DFT results

Calculations on the (11-20) surface of TiTaSi2 (space group P-6m2) (5.8 Å film) with GGA-PBEsol yield a mean NN distance of 2.524 angstrom, a film thickness (nucleus to nucleus) of 4.420 angstrom and a minimum distance between any two atoms of 2.503 angstrom. With HSE, we obtain for Sn₃Ge₃Si₄ (space group Cm) (remark: doubtful: the step to a band edge, which was taken from another method's bands, may not hold here) a theoretical bandgap of 0.00 eV. With PET-OMat-S (machine-learned potential), we obtain for SrCuNiAs₂ (space group I-4m2) a lowest Γ-point phonon frequency excluding acoustic modes (imaginary reported as negative) of 30.87 cm-1. With PBE+rVV10L, we obtain for an atomically thin sheet of α-tin(II) oxide (space group P4/nmm) (4L) an electron affinity (EA) of 4.02 eV. Experimentally, SnO (P4/nmm) has an electron affinity of 3.8 eV (printed film about 4 nm thick, UPS).